First-principles data

When InAl4Sb5 [I-4m2] is calculated with PET-MAD-S 1.6 (machine-learned potential) (remark: without LO-TO splitting), the top zone-centre optical mode is 327 cm-1.

We ran rMS-RPBEl on RhCo2Ni (110) [P4mm] (film 5.4 angstroms in thickness) (remark: doubtful: it includes the strain energy of another functional's geometry) and found that its surface energy σ is 2.3 J/m2.

When the (010) surface of CaLaCuTe3 [P21/m] (4.3 Å film) is calculated with HSE03 (remark: doubtful: it includes the strain energy of another functional's geometry), the surface energy σ is 0.4 J/m2.

When Ba2Ag4Zn3Ga [P-4m2] is calculated with DFT (PBEsol), the density of states within about 0.4 eV of the Fermi energy is 0.529 states/eV per atom.

We ran DFT (r2SCAN) on Ta4PtNi [P4/mcc] and found that its formation energy is -0.3 eV per atom.

When a neutral Y monovacancy (V_Y) (14-fold site) in Y3Cu2Al [P4/mmm] (24-atom supercell) is calculated with MN15-L, the density of states within about 0.4 eV of the Fermi energy is 0.715 states/eV per atom.

We ran DFT (r2SCAN) on WSO2 [P4/mmm] and found that its volume is 17 Å3/atom.

When Zn2ZrF8 (001) [C2/m] (film 8.5 angstroms in thickness) is calculated with DFT (r2SCAN), the valence band maximum below the vacuum level is 8.5 eV.